We ran r2SCAN+rVV10 on the Ba4Sb2O(001)/InGaN2(010) [wurtzite (10-10)] interface and found that its ideal work of separation is 1.81 J/m^2, its minimum interfacial distance is 2.50 Å and its interface dipole Δ is -1.32 eV.
We ran r2SCAN+rVV10 on the InGaO3(10-10)/CuInO2(01-12) interface and found that its ideal work of separation is 1.13 J/m^2, its minimum interfacial distance is 2.21 Å and its interface dipole Δ is 0.10 eV.
We ran r2SCAN+rVV10 on Pm-3m LaPb3(100) on P-31m BaSb2O6(10-12) (remark: this method failed a lab check: work of separation) and found that its ideal work of separation is 1.78 J/m^2.
When Cmcm HfSi2(001) on P6/mmm NbB2(10-11) is calculated with r2SCAN+rVV10, the ideal work of separation is 2.56 J/m^2, the minimum interfacial distance is 2.01 Å and the ΔΦ (HfSi2 relative to NbB2) is 0.04 eV.